## LaBi2O4Cl [#123]
r²SCAN results
average volume per atom: 17.9 Å³ per atom

## Ti3V2Si3 [P63/mcm], (10-10) surface
r²SCAN results
surface formation energy: 2.52 J/m^2

## Ho2O2Se [#139]
r²SCAN results
calculated density: 8.49 g/cm3
energy relative to the most stable decomposition products: 40 meV/atom

## MgB2C2 [#58]
r²SCAN results
net magnetic moment μ: 0.00 Bohr magnetons per atom

## HoTa7O19 [#188]
r²SCAN results
enthalpy of formation: -3.20 eV atom⁻¹

## AlSiSe3 [#162]
HSE06 results
computed direct band gap: 2.98 eV

## SrBe3O4 [#190]
r²SCAN results
computed energy band gap: 4.65 eV

## Sr3SbBr3 [#221]
r²SCAN results
shear modulus of elasticity: 18 GPa
tensile modulus: 45 GPa